DFT results

interface of AlxGa1−xAs (x = 0.875) with ZnxCd1−xS (x = 0.5625) on Ge(110) by HSE06 + SOC (remark: this method failed a lab check: barrier for electrons) → electron barrier from the first layer into the second -0.560 eV
interface of InxGa1−xP (x = 0.4375) with AlAs1−xPx (x = 0.1875) on GaAs(001) by HSE06 + SOC → electron barrier from the first layer into the second -0.154 eV, hole barrier from the first layer into the second 0.159 eV, calculated first layer's gap 1.95 eV, calculated second layer's gap 1.96 eV
interface of Si1−xGex (x = 0.75) with Si1−xGex (x = 0.53125) on Si0.5Ge0.5(001) by HSE06 + SOC → electron barrier from the first layer into the second -0.115 eV, hole barrier from the first layer into the second 0.232 eV, calculated first layer's gap 0.848 eV, calculated second layer's gap 0.965 eV
interface of KTaxSb1−xO3 (x = 0.25) with KTaO3 on KTa0.25Sb0.75O3(001) by a dielectric-dependent hybrid + SOC (remark: this method failed a lab check: barrier for electrons) → electron barrier from the first layer into the second 0.935 eV
In0.5625Al0.4375As0.875P0.125/InAs0.25P0.75 on InAs0.25P0.75(110) by HSE06 + SOC → electron barrier from the first layer into the second -0.254 eV, hole barrier from the first layer into the second 0.0691 eV, calculated first layer's gap 1.27 eV, calculated second layer's gap 1.08 eV
interface of InxAl1−xN (x = 0.1875) with GaN on GaN(10−10) by HSE06 + SOC → electron barrier from the first layer into the second -0.217 eV, calculated first layer's gap 3.59 eV, calculated second layer's gap 3.22 eV
interface of β-(AlxGa1−x)2O3 (x = 0.625) with β-Al1.5In0.25Ga0.25O3 on β-Al0.5Ga1.5O3(010) by a dielectric-dependent hybrid + SOC → electron barrier from the first layer into the second -0.354 eV, calculated first layer's gap 6.53 eV, calculated second layer's gap 6.30 eV
interface of Si1−xGex (x = 0.03125) with Si0.46875Ge0.4375Sn0.09375 on Ge(110) by HSE06 + SOC → electron barrier from the first layer into the second 0.349 eV, hole barrier from the first layer into the second -0.307 eV, calculated first layer's gap 0.809 eV, calculated second layer's gap 0.851 eV
interface of YLuO3 with LaScO3 on KNbO3(001) by a dielectric-dependent hybrid + SOC (remark: this method failed a lab check: barrier for electrons) → electron barrier from the first layer into the second -0.472 eV
interface of ZnxMg1−xS (x = 0.6875) with ZnSe1−xTex (x = 0.1875) on GaAs(001) by HSE06 + SOC → electron barrier from the first layer into the second -0.168 eV, hole barrier from the first layer into the second -1.18 eV, calculated first layer's gap 3.35 eV, calculated second layer's gap 2.01 eV
interface of Si1−xGex (x = 0.46875) with Si1−xGex (x = 0.25) on Si0.25Ge0.75(001) by HSE06 + SOC → electron barrier from the first layer into the second -0.205 eV, hole barrier from the first layer into the second 0.102 eV, calculated first layer's gap 0.807 eV, calculated second layer's gap 0.704 eV
Zn0.375Cd0.625Se/Hg0.1875Zn0.6875Cd0.125S0.375Se0.625 on InP(001) by HSE06 + SOC → electron barrier from the first layer into the second 0.0299 eV, hole barrier from the first layer into the second -0.0468 eV, calculated first layer's gap 1.62 eV, calculated second layer's gap 1.60 eV